r²SCAN+rVV10 gives SiSe2 (Cmce, No. 64) a mass per unit volume of 3.93 g cm⁻³ and a cohesive energy of 3.91 eV/atom. Measurements on SiSe2 (phase not stated) find a density of 3.665 g/cm³ and a cohesive energy of 3.61 eV per atom (heats of formation).

HSE06 hybrid DFT predicts that Mn2TcO6 (P-31m, No. 162) has a volume per atom of 9.5 Å³/atom.

r²SCAN+rVV10 predicts that 2H-SnS2 (P-3m1, No. 164) has a mass per unit volume of 4.39 g cm⁻³, an E_hull (compound itself excluded from the hull) of -86 meV atom⁻¹ and a cohesive energy of 3.73 eV/atom. Experiment gives it a density of 4.47 g/cm³ and a cohesive energy of 3.49 eV per atom (heats of formation).

r2SCAN meta-GGA gives the CaMn2Ge2H(111) surface (P4/mmm, No. 123) an electron work function of 4.17 eV.

HSE06 hybrid DFT predicts that B4C (Cmc21, No. 36) has a computed energy gap of 4.04 eV. In experiments on B4C (icosahedral, R-3m), the band gap is 2.0 eV.

r²SCAN+rVV10 gives SnGeTe2 (R-3m, No. 166) an enthalpy of formation of -0.13 eV/atom.

r²SCAN+rVV10 predicts that HgGa6GeAs8 (F-43m) has a magnetic moment per atom of 0.00 μ_B/atom.

r2SCAN meta-GGA gives YMgCu4 (F-43m, No. 216) (element: Cu) an avg. screening shift (Cu 2p3/2) of -0.06 eV.

r²SCAN+U gives Cu2WO6 (P42/mnm, No. 136) a maximum atomic magnetic moment μ_max of 0.99 μB, a magnetisation μ0M of 0.00 T and an energetic preference for ferromagnetism over the lowest-lying alternative ordering of -82 meV per magnetic atom.

r²SCAN+U gives Ni3Fe2GeO11 (R3m, No. 160) an enthalpy of formation of -1.12 eV/atom.

r²SCAN+rVV10 gives CuInZrTe4 (Cmcm) a mass per unit volume of 6.10 g cm⁻³, an E_hull (compound itself excluded from the hull) of 126 meV atom⁻¹, a cohesive energy of 3.77 eV/atom and a density of states at the Fermi level of 0.20 per eV per atom.

r2SCAN meta-GGA gives Th4NiC2N2 (I4/mmm, No. 139) a magnetic moment per atom of 0.00 μ_B/atom.